First-principles data

Be2HgZn3S6 (C2) by DFT-PBEsol → conduction-band effective mass 0.24 m0
orthorhombic Ag2SiS3 (Cmc21) by DFT (LDA) → conduction-band effective mass 0.20 m0
trigonal SrBeSbH (P3m1) by DFT-PBEsol → conduction-band effective mass 0.56 m0
Ag2Ga2STe3 (C2) by DFT (r2SCAN) → conduction-band effective mass 0.10 m0